* beta-Ga2O3, germanium–calcium defect pair (Ge(Ga)–Ca(Ga)), charge +1, spin 1/2, on the Ga site with 4 O at a mean 1.84 Å and the Ga site with 6 O at a mean 2.00 Å, about C1 symmetry, nucleus: Ga with 6 O at 1.94 to 2.09 Å, 4.4 Å from the atom with the most spin: r2SCAN on HSE06 geometries ⁶⁹Ga quadrupolar coupling constant C_Q 12.0 MHz, spin density integrated over the atom's Voronoi cell 0.000 electrons